DFT results

Tc on Ga's site in beta-Ga2O3 (space group C2/m) (charge +1, spin 3/2, on the Ga site with 6 O at a mean 2.00 Å, about Cs symmetry, nucleus: Ga with 4 O at 1.82 to 1.89 Å, 3.36 Å from the atom with the most spin) was studied in DD-PBE0 on HSE06 geometries, where its ⁶⁹Ga quadrupolar coupling constant CQ equals 19.7 MHz and its Voronoi spin population of the atom equals 0.004 electrons.
An arsenic-for-nitrogen substitution paired with a beryllium-for-gallium substitution in wurtzite GaN (charge 0, spin 1/2, about Cs symmetry, nucleus: Ga with 3 N at 1.92 to 1.94 Å and 1 As at 2.30 Å, 2.3 Å from the atom with the most spin, mean of 2 alike) was studied in PBEsol on HSE06 geometries, where its ⁶⁹Ga quadrupolar coupling constant CQ equals 8.32 MHz and its Voronoi spin population of the atom equals 0.018 electrons.